corundum (Al2O3), Ga_Al-H_i pair, net charge -1 e by r2SCAN -> Bader charge of O (mean over 3 atoms 1.9 Å from the defect's centre) -1.59 e, Bader charge of Al (one atom 2.5 Å from the defect's centre) 2.52 e, Bader charge of O (mean over 3 atoms 2.6 Å from the defect's centre) -1.68 e, Bader charge of Al (one atom 2.9 Å from the defect's centre) 2.52 e, Bader charge of O (mean over 3 atoms 2.9 Å from the defect's centre) -1.63 e, Bader charge of Al (mean over 3 atoms 3.0 Å from the defect's centre) 2.52 e